Calculated properties

| Crystal | System | Method | Remark | Result |
|---|---|---|---|---|
| amorphous Ta2O5 | reaction Ta-O + HF → Ta-F + H-O of one molecule with one Ta-O bond, at one 1.89 Å bond picked for a low product, with the attacked Ta bonded to 6 O, and the leaving O to 2 Ta at an angle of 151° to the bond | rev-vdW-DF2 on r2SCAN+rVV10 geometries | the same calculation in r2SCAN+rVV10 missed its lab check on reaction energies; a learned potential made the glass; other bonds change too; the search is unsure in glasses with a metal; the molecule splits at another bond first; the attacked bond doesn't fully break | ΔE_r with respect to the isolated gas molecule and the empty glass host (exothermic if < 0) -1.13 eV |
| the reaction Al(CH3CH(CH3)O)(N(CH3)2)* → Al(CH3CH(CH3)O)* + N(CH3)2* on Al-terminated Al3Ti(110) | - | r2SCAN+rVV10//rev-vdW-DF2 | this method puts whole depositions too far uphill | surface reaction energy ΔE, each adsorbate in its own cell 0.59 eV |
| H transfer from H2O* to Me-amd* to form HMe-amd* and OH* on Ir(111) | HMe-amd: N,N'-dimethylacetamidine, Me-amd: N,N'-dimethylacetamidinate | RPBE//rev-vdW-DF2 | not checked against measurements | surface reaction energy ΔE, each adsorbate in its own cell 0.82 eV |
| a-HfO2 with 6.7 OH groups per nm² after chemisorption of Ru(DMBD)(CO)3 as Ru(DMBD)(CO)2* with loss of CO | reaction Ru(dmbd)(CO)2* + H2 → Ru(dmbd)(CO)(H2)* + CO, 1.19 nm² cell | rev-vdW-DF2//r2SCAN+rVV10 | not checked against measurements; one patch of a glass that a learned potential made; the precursor's own reaction is doubtful | ΔE_r for forming the adsorbed products from the non-interacting reactants 1.17 eV; overall reaction energy, separated reactants to separated products 1.37 eV; desorption energy E_des of the gas-phase product 0.19 eV |
| bare molybdenum(110) | reaction GaMe3 → GaMe2* + Me* (GaMe3 = trimethylgallium) at a full inhibitor layer of (dimethylamino)trimethylsilane (bound by SiMe3(NMe2) → SiC5H14N* + ½ H2; 2.0 per nm²), 1.54 nm² cell | optB88-vdW//r2SCAN+rVV10 | not checked against measurements; the inhibitors move aside, over an unknown barrier | ΔE_r for forming the adsorbed products from the non-interacting reactants -1.62 eV |
| Si0.5Ge0.5(100)-(2×1) with one F per dimer atom | etch step H(g) → H (on its neighbour Si), with the surface's Ge-Si parted (the first reaction of H• near the Ge-Si back bond of (*Si)2GeF2; once the site has reacted with 1 F2), at a site where one Si atom starts bonded to Si at 2.35, Ge at 2.39, Ge at 2.39, Ge at 2.40 Å, 1.22 nm² cell | r2SCAN+rVV10 | not checked against measurements; one random arrangement of the alloy | E(product) − E(separated reactants) -1.05 eV |
| bare W(110) | reaction HfCp2Me2 → Hf(C5H5)2Me* + Me* (HfCp2Me2 = bis(cyclopentadienyl)dimethylhafnium) at a full inhibitor layer of butanal (bound by butanal → C4H7O* + ½ H2; 4.0 per nm²), 1.48 nm² cell | optB88-vdW//r2SCAN+rVV10 | not checked against measurements; a product has no bond to the surface, and might desorb; other bonds change too; the inhibitors move aside, over an unknown barrier | ΔE_r for forming the adsorbed products from the non-interacting reactants -1.68 eV |
| CH2OH* → HCHO* + H* on Rh(111) | - | RPBE//rev-vdW-DF2 | not checked against measurements | surface reaction energy ΔE, each adsorbate in its own cell -0.09 eV |